Calculations on orthorhombic Ag2 Ca1 S4 Si1 (I222, orthorhombic) with mBJ yield an electron effective mass of 0.38 m₀. With DFT-PBEsol, we obtain for orthorhombic Nb1 O5 Ta1 (Pmc21, orthorhombic) an electron effective mass of 0.71 m₀. Calculations on monoclinic Cs4 Li4 S1 Se3 (Cm, monoclinic) with DFT-PBEsol (remark: doubtful: it relaxed to a cell whose proportions differ from the given one's by over 8%) yield an electron effective mass of 0.33 m₀. Calculations on monoclinic Cd2 Hg1 Se2 Te1 (Cm, monoclinic) with r2SCAN+D3(BJ)-ATM yield an electron effective mass of 0.05 m₀. Calculations on cubic Ag4 Nb1 O12 Ta3 (Im-3m, cubic) with MS1 yield an electron effective mass of 0.42 m₀. With DFT-r2SCAN, we obtain for monoclinic Al6 As6 Bi1 In2 Sb1 (Cm, monoclinic) an electron effective mass of 0.10 m₀. With DFT-PBEsol, we obtain for PbCl2F (I4/mmm) an electron effective mass of 0.24 m₀. With DFT-r2SCAN, we obtain for monoclinic O5 S1 Sn1 (C2/c, monoclinic) an electron effective mass of 0.60 m₀. With r2SCAN+D3(BJ), we obtain for a two-dimensional structure of monoclinic Mo2 S6 W1 (Cm, monoclinic) (number of layers: 2) an electron effective mass of 0.39 m₀. Calculations on monoclinic Cd5 S1 Se2 Te2 (Cm, monoclinic) with r2SCAN+D4 yield an electron effective mass of 0.10 m₀. With HISS+SOC, we obtain for monoclinic Ba1 O6 Ta2 (C2/m, monoclinic) an electron effective mass of 1.08 m₀. Calculations on a two-dimensional structure of orthorhombic Br3 Li1 Sn1 (Cmc21, orthorhombic) (number of layers: 2) with r2SCAN+rVV10 yield an electron effective mass of 0.58 m₀.